Computed values

r2SCAN+rVV10 run on orthorhombic Cs₂LiVSe₄ (Fddd) finished: E_f = -1.3 eV atom⁻¹
DFT (r2SCAN) run on Cu6MnTaSe8 (F-43m) finished: E_f = -0.5 eV atom⁻¹
DFT (r2SCAN) run on tetragonal SrCa₂ (P4/nmm) finished: E_f = 0.0 eV atom⁻¹
DFT (r2SCAN) run on orthorhombic LaNb₈O₁₄ (Pbam) finished: E_f = -2.8 eV atom⁻¹